{"formula": "Mg3Se2S", "sg": "P-3m1", "xc": "r²SCAN", "bulk modulus [GPa]": 70}
{"formula": "thortveitite-type chromium(II) diphosphate", "xc": "r²SCAN+U", "bulk modulus [GPa]": 97}